{"compound": "wolframite-type NbScO4", "method": "r2SCAN", "formation energy per atom [eV per atom]": -3.36}
{"compound": "Mg5FeSiO8", "space_group": "Immm", "method": "HSE06", "highest magnetic moment on any atom [Bohr magnetons]": 3.46, "spontaneous magnetization [T]": 0.00, "energy gain of the FM state over the most stable alternative spin configuration [meV per magnetic atom]": -4}
{"compound": "Ce2SrO4", "space_group": "Cmcm, orthorhombic", "method": "r2SCAN", "calculated density [g/cm3]": 6.15, "E_coh [eV per atom]": 6.43, "electronic DOS g(EF) [per eV per atom]": 0.311}
{"compound": "CaIr2B2", "space_group": "Fddd", "method": "HSE06", "calculated bandgap [eV]": 0.00}
{"compound": "ReMo2Ti2ScCu12Cs6Te8Se12S4(021) surface", "space_group": "C2, monoclinic", "method": "r2SCAN", "remark": "may be polar", "surface formation energy [J/m^2]": 0.31}
{"compound": "Au17Pt27TaB6", "space_group": "P3m1, trigonal", "method": "LDA", "net magnetic moment μ [μ_B/atom]": 0.00}
{"compound": "HfTe", "space_group": "P4/nmm, tetragonal", "method": "r²SCAN+D4", "formation energy per atom [eV per atom]": -0.79}
{"compound": "MgNb12PbSi4C6", "space_group": "P-6", "method": "r2SCAN", "volume [Å³/atom]": 14.6}